compound, symmetry, theory, highest Γ-point phonon frequency of the simulation cell [cm⁻¹]
Pt2MnTi, I4/mmm, PET-OMat-S (machine-learned potential), 248.1